Calculated properties

GGA-PBE gives CuAu-I-type Ga2AsSb (on the lattice of Ga2PSb) a shear modulus (Hill average) of 34.77 GPa, a Young's modulus (Hill average) of 89.15 GPa, an elastic constant C11 of 120.6 GPa, an elastic constant C12 of 32.06 GPa, an elastic constant C13 of 51.62 GPa and an elastic constant C33 of 101.9 GPa. RPBE predicts that MnLi6Cl8 (Fm-3m) has a shear modulus (Hill average) of 15.19 GPa, a Young's modulus (Hill average) of 37.36 GPa, an elastic constant C11 of 38.31 GPa, an elastic constant C12 of 15.45 GPa, an elastic constant C44 of 18.37 GPa and a largest spin moment on one atom of 4.646 μB. PET-OMat-S (machine-learned potential) gives Al2Ni3Pt3 (Pmmm) a shear modulus (Hill average) of 80.62 GPa and a Young's modulus (Hill average) of 213.1 GPa. SevenNet-0 (machine-learned potential) gives zinc-blende SiGe a shear modulus (Hill average) of 31.46 GPa, a Young's modulus (Hill average) of 83.07 GPa, an elastic constant C11 of 114.2 GPa, an elastic constant C12 of 58.28 GPa and an elastic constant C44 of 34.03 GPa. PBE+D3(BJ) gives HfSSe (P21/m) a shear modulus (Hill average) of 26.71 GPa, a Young's modulus (Hill average) of 64.48 GPa and a Poisson's ratio (Hill average) of 0.207. GGA-PBE predicts that antifluorite Rb2S (Fm-3m) has a shear modulus (Hill average) of 7.54 GPa, a Young's modulus (Hill average) of 19.51 GPa, an elastic constant C11 of 29.23 GPa, an elastic constant C12 of 8.95 GPa and an elastic constant C44 of 6.18 GPa. PET-OMat-S (machine-learned potential) gives GaBP2 (R3m) a shear modulus (Hill average) of 72.45 GPa, a Young's modulus (Hill average) of 176.5 GPa, an elastic constant C11 of 190.6 GPa, an elastic constant C12 of 47.04 GPa, an elastic constant C13 of 52.95 GPa and an elastic constant C33 of 263.5 GPa. SevenNet-0 (machine-learned potential) predicts that NiLa2SiO6 (P4/mmm) has a shear modulus (Hill average) of 83.25 GPa, a Young's modulus (Hill average) of 215.7 GPa, an elastic constant C11 of 307.7 GPa, an elastic constant C12 of 100.6 GPa, an elastic constant C13 of 115.9 GPa and an elastic constant C33 of 302.5 GPa. r2SCAN+D3(BJ) gives tetrachlorostannane (P-43m) a shear modulus (Hill average) of 5.10 GPa, a Young's modulus (Hill average) of 12.43 GPa, an elastic constant C11 of 12.74 GPa, an elastic constant C12 of 4.66 GPa and an elastic constant C44 of 5.97 GPa. SevenNet-0 (machine-learned potential) predicts that NbTiO4 (P21) has a shear modulus (Hill average) of 46.62 GPa, a Young's modulus (Hill average) of 121.0 GPa, a Poisson's ratio (Hill average) of 0.297, a longitudinal speed of sound in a polycrystal of 5.871 km/s, a transverse speed of sound in a polycrystal of 3.153 km/s and an elastic Debye temperature of 456.8 K. MACE-MPA-0 (machine-learned potential) predicts that GeSi13 (Cm) has a shear modulus (Hill average) of 48.35 GPa, a Young's modulus (Hill average) of 121.9 GPa, a Poisson's ratio (Hill average) of 0.261, a Vickers hardness (empirical estimate) of 7.301 GPa, a longitudinal speed of sound in a polycrystal of 7.706 km/s and a transverse speed of sound in a polycrystal of 4.382 km/s. GFN1-xTB (tight binding) predicts that Ge3C (P3m1) has a shear modulus (Hill average) of 35.85 GPa, a Young's modulus (Hill average) of 95.58 GPa, an elastic constant C11 of 133.5 GPa, an elastic constant C12 of 78.96 GPa, an elastic constant C13 of 60.59 GPa and an elastic constant C33 of 198.1 GPa. PET-MAD-S 1.6 (machine-learned potential) gives NbZrHf2N4 (P-6m2) a shear modulus (Hill average) of 178.1 GPa, a Young's modulus (Hill average) of 424.9 GPa, an elastic constant C11 of 480.4 GPa, an elastic constant C12 of 117.2 GPa, an elastic constant C13 of 86.98 GPa and an elastic constant C33 of 535.8 GPa. SevenNet-0 (machine-learned potential) predicts that WNb3O8 (Cmmm) (remark: doubtful: it relaxed to a cell whose proportions differ from the given one's by over 8%) has a shear modulus (Hill average) of 60.14 GPa, a Young's modulus (Hill average) of 164.8 GPa, a Poisson's ratio (Hill average) of 0.370, a longitudinal speed of sound in a polycrystal of 6.655 km/s, a transverse speed of sound in a polycrystal of 3.024 km/s and an elastic Debye temperature of 438.2 K. MACE-MPA-0 (machine-learned potential) gives Ga6Al2PAs7 (P3m1) a shear modulus (Hill average) of 33.75 GPa, a Young's modulus (Hill average) of 87.62 GPa, an elastic constant C11 of 119.7 GPa, an elastic constant C12 of 55.11 GPa, an elastic constant C13 of 37.84 GPa and an elastic constant C33 of 149.7 GPa. PET-OMat-S (machine-learned potential) gives TiMoSi2 (Pmm2) a shear modulus (Hill average) of 79.86 GPa, a Young's modulus (Hill average) of 206.7 GPa, a Poisson's ratio (Hill average) of 0.294, a longitudinal speed of sound in a polycrystal of 6.945 km/s, a transverse speed of sound in a polycrystal of 3.749 km/s and an elastic Debye temperature of 509.6 K.